Relaxed structures from a DFT study of interstitial O near the interface of amorphous Al2O3 on amorphous In3GaZn2O8

They can include metastable forms and reference structures, such as a clean host or a free molecule. Learned potentials proposed many of the starting structures, and made any amorphous part.

A periodic cell (Al52Ga10In30O159Zn20), relaxed in HSE06:
271
Lattice="11 0 0 0 11 0 0 0 26.1985" pbc="T T T"
O 0.343 10.062 0.22
O 7.548 9.456 0.263
In 8.266 3.525 0.37
In 2.586 3.777 0.64
O 5.555 7.167 0.603
Zn 6.927 0.212 0.827
Zn 3.588 0.366 0.781
O 9.25 5.18 1.016
Ga 5.753 5.287 1.043
O 5.991 3.2 1.147
In 3.499 7.48 1.105
In 9.401 9.115 1.086
O 1.349 7.716 1.155
O 3.878 5.237 1.416
In 0.108 6.03 1.404
Zn 0.071 2.462 1.606
O 9.2 2.289 1.713
O 3.279 9.696 1.753
O 3.302 2.072 1.916
Zn 1.343 9.723 1.961
O 1.055 4.023 2.278
O 9.471 7.512 2.41
O 5.864 0.152 2.459
O 0.875 0.837 2.572
O 8.864 10.536 2.575
Zn 8.473 5.758 2.704
In 5.354 2.152 2.79
O 6.536 5.684 2.753
O 3.96 7.296 3.16
Zn 4.142 5.21 3.416
Ga 10.333 0.138 3.491
Ga 2.349 1.586 3.475
Zn 8.885 2.77 3.531
O 0.589 6.552 3.623
O 0.252 9.485 3.632
In 4.285 9.499 3.575
O 7.172 2.017 3.951
O 9.454 4.55 4.025
Ga 10.213 7.774 4.114
O 4.73 3.542 4.194
O 6.151 8.986 4.213
In 7.275 10.751 4.163
O 3.553 0.413 4.278
In 0.66 4.493 4.321
Zn 2.341 7.151 4.287
O 10.042 1.532 4.604
In 6.433 6.956 4.564
O 2.683 5.317 4.833
O 1.781 2.63 4.887
O 8.544 7.201 5.003
O 2.955 8.761 5.209
Zn 1.192 9.537 5.388
In 6.324 2.95 5.615
O 8.83 10.246 5.598
O 6.854 5.062 5.665
O 10.838 8.168 5.893
Zn 4.343 0.568 6.036
O 6.373 0.576 6.002
In 8.963 5.077 6.042
In 3.146 3.922 6.196
O 0.113 4.931 6.301
O 5.188 7.023 6.271
In 9.132 1.137 6.466
Zn 1.173 1.644 6.521
O 4.536 2.442 6.624
O 8.122 3.05 6.761
In 8.887 8.493 6.837
O 1.195 10.723 6.863
Zn 0.383 6.658 7.071
In 3.907 8.341 7.108
Zn 5.878 5.553 7.3
O 10.599 2.09 7.476
O 9.346 6.508 7.621
O 4.333 10.363 7.596
O 2.132 2.902 7.752
O 1.804 7.865 7.841
O 7.195 8.85 7.981
In 6.437 10.856 8.014
O 4.192 4.766 8.055
Ga 0.929 9.558 8.232
O 8.342 0.694 8.387
In 4.01 2.587 8.704
O 10.184 9.271 8.808
In 7.773 2.91 8.856
O 6.855 4.924 8.913
O 5.963 1.822 8.968
In 0.367 3.112 9.042
Zn 8.657 5.76 9.249
O 4.402 8.106 9.214
O 9.479 4.01 9.749
Zn 2.277 7.628 9.785
O 1.829 9.735 9.848
O 3.291 1.099 9.942
In 6.585 8.258 9.879
In 3.964 10.152 9.873
In 4.785 5.293 9.998
In 9.285 0.259 10.14
O 6.067 10.273 10.183
O 10.915 1.456 10.329
O 1.695 3.915 10.401
O 8.514 7.349 10.432
O 0.492 7.064 10.527
Ga 10.143 8.282 10.45
Zn 1.555 0.555 10.664
O 4.525 3.365 10.732
Zn 5.96 1.709 10.948
O 7.999 1.879 10.875
O 3.197 6.412 11.006
O 6.015 6.553 11.08
O 9.804 9.803 11.527
Ga 2.894 2.978 11.588
In 1.355 5.502 11.739
In 9.264 3.199 11.806
Zn 7.786 6.476 12.112
O 3.704 9.51 12.055
O 2.139 1.456 12.314
In 4.541 7.512 12.261
O 5.39 1.218 12.692
O 7.983 4.621 12.674
O 6.285 8.573 12.705
O 10.987 3.411 12.781
Zn 5.481 10.329 12.84
O 2.726 4.297 12.857
O 0 5.835 13.281
O 0.364 8.565 13.344
O 10.049 1.004 13.399
Ga 10.386 10.168 13.361
Ga 0.801 1.739 13.519
O 8.656 7.459 13.516
In 2.36 9.181 13.632
Al 10.342 7.27 13.935
O 3.486 7.373 13.974
Ga 5.864 2.009 14.245
O 5.569 3.863 14.185
Al 7.345 4.193 14.25
Al 0.217 4.374 14.349
Zn 3.762 4.66 14.36
O 1.186 10.843 14.382
O 7.695 2.444 14.474
In 7.239 8.573 14.588
O 6.312 10.44 14.709
O 1.044 2.867 14.921
O 9.345 9.924 14.901
O 1.737 5.408 15.1
In 9.098 1.138 15.361
O 9.739 4.406 15.386
O 7.331 5.513 15.469
O 10.064 7.227 15.715
O 2.916 9.225 15.672
Al 3.638 7.516 15.823
O 5.664 7.607 15.929
O 5.264 1.539 15.96
O 4.076 5.707 16.03
O 1.775 6.624 15.962
Al 8.999 5.845 16.095
Al 1.697 10.435 16.118
Al 6.114 0.012 16.339
Al 9.748 8.905 16.326
O 3.042 3.373 16.481
Al 5.789 5.792 16.471
Al 1.294 2.522 16.665
O 8.063 8.493 16.67
O 7.777 0.379 16.837
O 10.417 1.956 16.783
Al 2.379 5.006 16.751
O 2.058 0.954 16.859
O 0.266 9.645 16.931
Al 4.574 2.786 17.053
O 0.673 4.194 17.231
Al 9.864 3.581 17.344
O 5.752 4.108 17.306
O 5.452 9.773 17.404
Al 6.532 8.23 17.493
O 8.92 5.146 17.712
O 8.082 2.837 17.816
O 3.745 7.689 17.809
O 6.623 6.375 17.996
Al 7.29 4.371 18.168
O 2.592 10.158 18.321
Al 7.907 1.2 18.392
Al 4.069 9.31 18.379
O 4.22 1.873 18.495
O 2.542 5.253 18.49
Al 2.552 0.987 18.736
Al 0.837 9.555 18.671
O 1.454 2.443 18.788
Al 2.685 6.897 18.984
Al 1.09 4.295 19.107
O 6.471 0.557 19.214
O 10.217 3.431 19.218
O 1.294 7.922 19.15
O 6.798 8.506 19.257
O 10.143 9.039 19.281
O 9.313 0.835 19.39
Al 10.878 1.787 19.523
O 0.052 5.7 19.527
O 0.75 0.13 19.571
Al 7.202 6.782 19.712
O 7.471 4.677 19.915
Al 9.428 4.99 19.94
Al 10.644 7.39 19.934
Al 5.05 1.466 20.025
O 8.907 6.764 20.049
O 4.528 9.298 20.164
Al 6.373 9.95 20.314
Al 9.481 10.306 20.275
O 3.321 0.808 20.467
O 3.431 6.751 20.567
O 1.86 4.24 20.9
O 5.924 6.36 20.89
O 5.875 2.787 20.998
O 7.97 10.164 21.084
O 0.447 1.855 21.268
Al 6.121 4.601 21.33
Al 4.828 7.73 21.324
Al 0.946 0.145 21.449
O 5.555 0.309 21.427
Al 3.764 10.392 21.526
Al 2.93 5.452 21.642
O 0.117 7.413 21.648
O 2.04 9.765 21.569
O 9.791 4.621 21.655
O 10.398 10.38 21.756
O 6.17 8.752 21.993
Al 1.363 3.05 22.091
O 4.351 4.548 22.23
Al 6.481 1.641 22.317
Al 1.667 8.117 22.405
Al 0.081 5.729 22.524
O 3.615 8.274 22.587
O 8.141 2.242 22.696
Al 7.551 9.547 22.676
O 7.158 4.81 22.846
O 1.871 6.273 22.786
O 2.744 2.38 23.029
Al 8.773 4.011 22.955
O 0.627 4.017 23.317
O 3.951 10.877 23.326
Al 10.448 9.986 23.45
O 0.988 0.378 23.454
Al 4.128 3.36 23.523
O 8.971 8.889 23.503
O 7.027 0.062 23.591
O 5.561 2.33 23.709
O 9.868 5.883 23.826
Al 2.619 0.826 23.889
O 0.723 8.771 23.882
O 5.004 6.449 24.067
Al 6.54 5.754 24.232
Al 4.132 7.908 24.216
Al 8.494 1.444 24.268
Al 9.255 7.368 24.439
Al 5.394 10.799 24.36
O 9.808 0.301 24.586
O 9.313 3.345 24.589
O 7.548 7.102 24.84
O 5.375 9.095 24.82
Al 0.043 3.855 24.944
O 4.007 3.382 25.305
Al 0.502 0.605 25.368
O 2.809 8.045 25.356
O 2.319 0.625 25.569
Al 5.671 2.563 25.61
O 6.588 4.619 25.59
Al 1.004 8.401 25.639
O 7.442 1.775 25.668
O 0.416 2.329 25.848
O 10.245 7.771 25.836
Al 6.538 8.199 25.812
O 5.174 0.744 25.853
O 1.012 4.929 25.966

A periodic cell (Al52Ga10In30O159Zn20, charge -2), relaxed in HSE06:
271
Lattice="11 0 0 0 11 0 0 0 26.1985" pbc="T T T"
O 0.366 10.113 0.197
In 8.319 3.524 0.286
O 7.504 9.452 0.259
In 2.579 3.772 0.626
O 5.558 7.159 0.608
Zn 6.837 0.196 0.799
Zn 3.551 0.375 0.751
O 9.257 5.177 1.035
Ga 5.759 5.277 1.044
O 5.961 3.199 1.124
In 3.48 7.471 1.071
O 1.322 7.734 1.127
In 9.348 9.096 1.125
O 3.879 5.227 1.412
In 0.114 6.03 1.405
Zn 0.049 2.455 1.573
O 9.173 2.29 1.701
O 3.28 9.7 1.732
O 3.312 2.053 1.924
Zn 1.338 9.712 1.939
O 1.055 4.004 2.251
O 5.854 0.132 2.467
O 9.455 7.491 2.456
O 0.869 0.834 2.563
O 8.877 10.495 2.626
Zn 8.487 5.689 2.737
In 5.383 2.145 2.785
O 6.538 5.664 2.769
O 3.909 7.295 3.126
Zn 4.172 5.192 3.414
Ga 10.373 0.096 3.503
Ga 2.367 1.54 3.475
Zn 8.891 2.692 3.548
O 0.599 6.515 3.613
In 4.288 9.449 3.57
O 0.292 9.453 3.654
O 7.174 1.948 3.977
O 9.466 4.475 4.047
O 4.772 3.524 4.193
Ga 10.22 7.725 4.16
O 6.171 8.919 4.172
In 7.295 10.689 4.215
O 3.511 0.329 4.312
In 0.688 4.448 4.302
Zn 2.345 7.112 4.312
O 10.013 1.437 4.645
In 6.503 6.905 4.619
O 2.72 5.276 4.833
O 1.793 2.591 4.874
O 8.581 7.143 5.073
O 2.997 8.689 5.268
Zn 1.236 9.479 5.41
In 6.35 2.871 5.656
O 6.909 4.98 5.705
O 8.807 10.135 5.716
O 10.881 8.096 5.921
O 6.365 0.451 6.024
Zn 4.357 0.478 6.066
In 9.016 4.929 6.106
In 3.169 3.89 6.224
O 0.168 4.88 6.271
O 5.27 6.976 6.319
Zn 1.206 1.598 6.524
In 9.216 1.008 6.572
O 4.546 2.373 6.596
O 8.138 2.916 6.801
O 1.124 10.66 6.893
In 8.921 8.376 6.967
Zn 0.418 6.575 7.093
In 3.951 8.239 7.188
O 10.633 2.167 7.418
Zn 5.937 5.479 7.35
O 4.349 10.277 7.636
O 2.192 2.802 7.744
O 9.39 6.355 7.685
O 1.86 7.735 7.881
In 6.512 10.741 8.049
O 4.238 4.715 8.072
O 7.251 8.736 8.182
Ga 0.957 9.434 8.234
O 8.452 0.534 8.507
In 4.066 2.523 8.701
O 10.252 8.981 8.793
O 6.024 1.71 8.882
In 7.842 2.778 8.923
O 6.897 4.812 8.954
In 0.416 2.95 9.123
Zn 8.685 5.604 9.339
O 4.437 8.042 9.311
O 9.514 3.839 9.822
O 1.861 9.611 9.829
Zn 2.301 7.476 9.858
In 3.979 10.084 9.883
O 3.324 1.063 10.032
In 4.898 5.191 10.076
O 10.959 1.196 10.206
In 6.633 8.243 10.158
O 6.076 10.308 10.22
In 9.259 0.146 10.4
O 1.847 3.63 10.411
Ga 10.222 8.027 10.427
O 8.569 7.172 10.539
O 4.697 3.235 10.649
Zn 1.56 0.356 10.726
O 0.586 6.856 10.696
Zn 6.006 1.54 10.919
O 7.995 1.765 10.947
O 3.241 6.247 11.047
O 6.057 6.462 11.228
Ga 3.128 2.621 11.569
O 9.924 9.511 11.587
In 1.501 5.151 11.843
In 9.284 3.069 12.02
O 3.585 9.477 12.026
O 2.067 1.292 12.327
Zn 7.959 6.362 12.313
In 4.483 7.454 12.289
O 6.172 8.695 12.532
O 5.039 1.309 12.605
O 10.924 4.125 12.723
O 3.021 4.009 12.771
O 8.02 4.541 12.795
Zn 5.234 10.398 12.839
O 10.019 1.384 13.168
Ga 9.925 8.987 13.425
O 8.562 7.748 13.539
Ga 0.821 1.394 13.626
In 2.304 9.213 13.681
O 0.506 8.096 13.816
O 3.441 7.457 14.002
Ga 5.678 2.105 14.128
O 7.498 2.226 14.124
O 5.626 3.941 14.375
Al 7.533 4.055 14.44
Zn 3.678 4.523 14.423
Al 10.967 4.227 14.538
In 7.002 8.623 14.541
O 1.258 10.818 14.484
O 6.133 10.484 14.619
O 1.481 5.287 14.719
O 10.096 5.749 14.785
O 9.427 10.088 14.839
O 0.782 2.658 14.918
In 9.088 1.294 15.145
Al 0.499 6.853 15.178
O 9.261 3.49 15.384
O 7.36 5.628 15.421
O 3.06 9.384 15.684
O 5.167 1.615 15.89
O 4.006 5.805 15.939
Al 3.576 7.626 15.88
O 5.61 7.673 15.878
Al 8.986 6.188 16.063
Al 6.069 0.118 16.239
Al 1.804 10.526 16.194
O 2.964 3.527 16.293
Al 5.753 5.84 16.332
O 10.159 7.531 16.314
O 1.851 7.057 16.361
Al 9.679 9.195 16.398
Al 2.22 5.228 16.494
O 7.942 8.7 16.565
O 7.751 0.516 16.701
Al 1.254 2.593 16.666
O 2.174 1.1 16.821
Al 4.5 2.924 16.934
O 0.263 9.904 16.938
O 0.517 4.284 16.997
O 10.496 1.895 17.191
O 5.71 4.213 17.235
Al 9.706 3.55 17.264
Al 6.464 8.312 17.446
O 5.452 9.897 17.363
O 8.885 5.183 17.545
O 7.982 2.906 17.872
O 6.617 6.461 17.916
O 3.893 7.777 17.855
Al 7.256 4.5 18.079
O 2.591 10.258 18.247
Al 7.861 1.242 18.309
O 2.436 5.313 18.313
Al 4.076 9.425 18.337
O 4.226 2.049 18.426
Al 0.816 9.647 18.614
Al 2.576 1.131 18.654
O 1.489 2.602 18.683
Al 2.63 6.964 18.798
Al 1.031 4.388 18.995
Al 10.808 1.833 19.148
O 1.293 8.043 19.142
O 6.437 0.607 19.174
O 10.194 3.547 19.166
O 6.753 8.582 19.221
O 10.11 9.138 19.23
O 9.228 0.876 19.356
O 0.747 0.238 19.46
O 0.026 5.795 19.479
Al 7.176 6.849 19.641
O 7.439 4.803 19.847
Al 5.054 1.579 19.928
Al 9.413 5.068 19.9
Al 10.628 7.484 19.857
O 8.886 6.85 19.985
O 4.5 9.421 20.142
Al 9.429 10.378 20.24
Al 6.343 10.03 20.276
O 3.344 0.924 20.368
O 3.395 6.81 20.432
O 1.833 4.321 20.811
O 5.896 6.455 20.849
O 5.867 2.897 20.926
O 0.43 1.938 21.143
O 7.932 10.204 21.071
Al 4.759 7.813 21.218
Al 0.896 0.255 21.298
Al 6.095 4.708 21.266
O 5.541 0.425 21.405
Al 2.9 5.529 21.527
O 2.032 9.91 21.547
Al 3.748 10.539 21.46
O 9.724 4.71 21.645
O 0.095 7.508 21.583
O 10.387 10.454 21.697
Al 1.332 3.115 21.982
O 6.097 8.819 21.968
Al 6.412 1.777 22.239
O 4.315 4.622 22.174
Al 1.643 8.188 22.336
Al 0.074 5.81 22.467
O 3.567 8.278 22.538
Al 7.519 9.538 22.633
O 8.095 2.216 22.707
O 1.856 6.338 22.697
O 7.13 4.828 22.802
Al 8.727 3.97 22.897
O 2.717 2.428 22.956
O 0.63 4.073 23.246
O 3.912 10.932 23.288
O 8.969 8.936 23.441
Al 10.464 10.053 23.392
O 0.918 0.44 23.478
Al 4.08 3.432 23.473
O 6.999 0.01 23.626
O 5.529 2.402 23.663
Al 2.565 0.888 23.842
O 10.009 6.037 23.844
O 0.714 8.82 23.846
O 4.992 6.45 24.1
Al 8.317 1.237 24.21
Al 6.537 5.759 24.212
Al 4.083 7.894 24.164
Al 5.335 10.786 24.329
Al 9.26 7.45 24.411
O 9.748 0.294 24.573
O 9.298 3.554 24.553
O 7.543 7.13 24.79
O 5.315 9.089 24.804
Al 0.033 3.961 24.875
Al 0.464 0.663 25.335
O 3.982 3.419 25.267
O 2.779 8.05 25.33
O 2.305 0.739 25.541
O 7.414 1.791 25.628
Al 5.651 2.603 25.574
O 6.589 4.624 25.575
Al 0.974 8.451 25.611
O 5.15 0.759 25.812
O 0.339 2.392 25.804
O 10.199 7.864 25.842
Al 6.501 8.193 25.779
O 1.033 4.963 25.951

A periodic cell (Al52Ga10In30O159Zn20, charge +2), relaxed in HSE06:
271
Lattice="11 0 0 0 11 0 0 0 26.1985" pbc="T T T"
O 0.349 10.042 0.225
O 7.555 9.456 0.264
In 8.268 3.531 0.388
In 2.591 3.756 0.645
O 5.545 7.15 0.591
Zn 6.955 0.221 0.821
Zn 3.624 0.338 0.796
O 9.253 5.18 1.026
Ga 5.749 5.276 1.049
In 3.498 7.458 1.119
In 9.408 9.102 1.074
O 6.007 3.208 1.152
O 1.353 7.702 1.172
O 3.875 5.219 1.424
In 0.112 6.019 1.42
Zn 0.076 2.47 1.608
O 9.211 2.272 1.705
O 3.286 9.665 1.759
O 3.309 2.056 1.919
Zn 1.351 9.703 1.963
O 1.06 4.016 2.298
O 5.85 0.147 2.438
O 9.462 7.511 2.41
O 0.872 0.825 2.54
O 8.85 10.53 2.552
Zn 8.46 5.766 2.7
In 5.355 2.147 2.771
O 6.529 5.668 2.757
O 3.957 7.258 3.184
Ga 10.33 0.14 3.438
Zn 4.099 5.171 3.416
Ga 2.334 1.571 3.458
Zn 8.879 2.764 3.513
O 0.567 6.537 3.645
O 0.234 9.48 3.626
In 4.261 9.469 3.589
O 7.173 2.007 3.934
O 9.435 4.539 4.023
Ga 10.193 7.769 4.11
In 7.249 10.724 4.107
O 4.691 3.503 4.197
O 6.13 8.959 4.201
O 3.471 0.356 4.286
In 0.631 4.473 4.335
Zn 2.323 7.12 4.287
O 10.047 1.513 4.58
In 6.381 6.929 4.55
O 1.76 2.603 4.881
O 2.657 5.293 4.858
O 8.508 7.175 4.994
O 2.936 8.72 5.224
Zn 1.174 9.52 5.363
In 6.294 2.922 5.584
O 8.749 10.224 5.598
O 6.805 5.033 5.667
O 6.277 0.546 5.909
O 10.798 8.164 5.899
Zn 4.258 0.549 6.023
In 8.916 5.071 6.02
In 3.121 3.866 6.182
O 0.059 4.886 6.325
O 5.214 7.036 6.324
In 9.103 1.124 6.402
Zn 1.151 1.583 6.479
O 4.522 2.409 6.637
O 8.09 3.014 6.746
In 8.823 8.465 6.795
O 1.253 10.673 6.861
Zn 0.335 6.63 7.051
In 3.853 8.303 7.112
Zn 5.822 5.498 7.293
O 10.588 1.938 7.49
O 9.28 6.504 7.615
O 4.312 10.339 7.629
O 2.105 2.839 7.731
O 1.762 7.818 7.844
In 6.399 10.84 7.874
O 7.169 8.889 8.02
O 4.16 4.715 8.088
Ga 0.911 9.517 8.211
O 8.274 0.662 8.311
In 3.977 2.537 8.699
In 7.709 2.827 8.824
O 10.157 9.268 8.803
O 6.809 4.838 8.925
O 5.902 1.673 8.973
In 0.342 3.044 8.995
Zn 8.614 5.681 9.216
O 4.33 8.083 9.229
O 9.461 3.944 9.686
Zn 2.228 7.589 9.784
In 6.504 8.194 9.835
O 1.808 9.703 9.84
In 3.937 10.138 9.865
In 9.27 0.178 10.004
O 3.246 1.091 10.004
In 4.825 5.195 10.016
O 10.853 1.405 10.327
O 1.721 3.767 10.37
O 8.435 7.266 10.398
Ga 10.063 8.181 10.372
O 0.442 6.997 10.497
O 5.961 10.106 10.53
Zn 1.484 0.505 10.641
O 4.561 3.277 10.746
O 7.967 1.799 10.818
Zn 5.948 1.632 10.965
O 3.142 6.313 11.004
O 5.947 6.552 11.101
O 9.592 9.7 11.442
Ga 2.917 2.823 11.562
In 1.335 5.347 11.644
In 9.225 3.136 11.713
Zn 7.752 6.433 12.121
O 3.622 9.384 12.112
O 2.116 1.32 12.334
In 4.367 7.406 12.251
O 7.984 4.578 12.626
O 5.41 1.115 12.722
O 10.96 3.344 12.681
Zn 5.58 10.196 12.71
O 2.764 4.168 12.846
O 5.984 8.304 13.078
O 0.083 5.841 13.206
Ga 10.118 10.057 13.197
O 0.383 8.697 13.32
O 10.097 0.885 13.389
O 8.737 7.524 13.43
Ga 0.819 1.649 13.564
In 2.317 9.527 13.651
Al 10.438 7.294 13.858
Ga 6.002 1.924 14.227
Al 0.084 4.327 14.181
O 3.146 7.2 14.188
O 5.701 3.783 14.257
Al 7.559 4.174 14.3
Zn 3.813 4.171 14.391
O 7.81 2.377 14.451
O 1.349 0.032 14.633
In 7.313 8.514 14.644
O 6.508 10.445 14.689
O 0.984 2.931 14.872
O 1.904 6.862 14.927
O 9.36 9.861 14.906
O 9.541 4.486 15.067
O 1.712 5.506 15.139
In 9.122 1.029 15.353
O 7.306 5.602 15.424
O 3.055 9.28 15.645
O 10.197 7.2 15.652
O 5.358 1.484 15.963
Al 9 5.887 16.02
O 5.716 7.637 15.987
Al 3.889 7.704 15.991
O 4.01 5.859 16.145
O 3.209 3.406 16.242
Al 9.858 8.863 16.317
Al 1.87 10.486 16.307
Al 6.218 10.974 16.329
Al 5.789 5.791 16.468
Al 1.156 2.516 16.591
O 10.377 1.99 16.75
Al 2.491 4.945 16.72
O 8.179 8.358 16.691
O 7.862 0.326 16.897
O 2.082 1.096 16.947
Al 4.667 2.753 17.009
O 0.349 9.636 16.954
O 0.702 4.178 17.176
O 5.786 4.123 17.264
O 5.52 9.757 17.401
Al 9.803 3.517 17.487
O 8.935 5.108 17.594
Al 6.632 8.219 17.551
O 8.066 2.829 17.886
O 3.764 7.782 17.86
O 6.643 6.365 18.016
Al 7.302 4.409 18.172
O 2.629 10.213 18.215
Al 7.93 1.179 18.442
O 2.517 5.324 18.424
Al 4.134 9.396 18.434
O 4.246 1.967 18.501
Al 0.858 9.588 18.715
Al 2.566 1.086 18.781
O 1.46 2.522 18.889
Al 2.725 6.937 19.021
Al 1.107 4.333 19.119
O 6.475 0.545 19.217
O 1.334 7.956 19.17
O 10.216 3.445 19.261
O 6.843 8.508 19.295
O 10.179 9.066 19.308
O 9.359 0.848 19.427
O 0.044 5.724 19.473
O 0.827 0.172 19.595
Al 10.914 1.811 19.618
Al 7.228 6.773 19.756
O 7.521 4.718 19.915
Al 5.091 1.496 20.032
Al 9.45 5.017 20.012
Al 10.672 7.409 19.951
O 8.938 6.786 20.073
O 4.552 9.324 20.186
Al 9.499 10.313 20.315
O 3.379 0.821 20.442
Al 6.396 9.955 20.366
O 3.467 6.75 20.586
O 1.86 4.301 20.919
O 5.946 6.361 20.916
O 5.93 2.803 21
O 7.991 10.19 21.117
O 0.462 1.869 21.335
O 5.583 0.334 21.442
Al 6.138 4.604 21.368
Al 4.858 7.729 21.376
Al 0.969 0.159 21.521
O 2.075 9.788 21.57
Al 3.798 10.423 21.55
O 9.852 4.621 21.681
Al 2.957 5.476 21.689
O 0.166 7.403 21.652
O 10.428 10.376 21.781
O 6.196 8.771 21.996
Al 1.389 3.086 22.115
O 4.37 4.54 22.236
Al 6.524 1.654 22.343
Al 1.697 8.14 22.43
Al 0.125 5.743 22.57
O 3.635 8.3 22.601
O 8.178 2.27 22.719
Al 7.569 9.564 22.711
O 1.909 6.301 22.834
O 7.191 4.829 22.857
O 2.764 2.385 23.031
Al 8.817 4.06 23.001
O 3.977 10.899 23.337
O 0.67 4.048 23.354
O 1.022 0.377 23.47
Al 4.147 3.361 23.536
O 8.986 8.887 23.52
Al 10.457 9.982 23.481
O 7.042 0.074 23.603
O 5.587 2.349 23.714
O 9.842 5.872 23.815
Al 2.647 0.84 23.918
O 0.74 8.776 23.892
O 5.021 6.466 24.012
Al 6.546 5.761 24.24
Al 4.14 7.913 24.235
Al 8.547 1.485 24.291
Al 5.416 10.806 24.377
Al 9.251 7.359 24.454
O 9.837 0.31 24.602
O 9.352 3.343 24.618
O 5.382 9.099 24.83
O 7.549 7.104 24.859
Al 0.079 3.84 24.975
O 4.014 3.376 25.312
Al 0.532 0.591 25.395
O 2.815 8.028 25.369
O 2.345 0.6 25.59
Al 5.691 2.575 25.61
O 6.582 4.614 25.584
Al 1.016 8.384 25.65
O 7.462 1.787 25.673
O 10.261 7.75 25.835
Al 6.538 8.201 25.829
O 5.194 0.756 25.86
O 0.469 2.321 25.861
O 1.024 4.93 25.989
